## Mg$_2$Zn$_3$S$_4$Se (space group Cm), (010)-oriented surface, d$_{slab}$ = 5.9 Å
OFR2 results
VBM depth below vacuum: 5.9 eV